Compound  Symmetry  Case  Functional  Vacuum work function [eV]
NiPbBi2 (001) surface  No. 62  spin polarization neglected  GGA-PBEsol  3.87
TaNi5Be2  P4/nmm  (100) surface, no spin  r²SCAN  4.81
C16 Zr2Ni (211) surface  No. 140  spin polarization neglected  r²SCAN  3.91
Sc2AsP  R-3m  (10-14) surface  LDA  4.62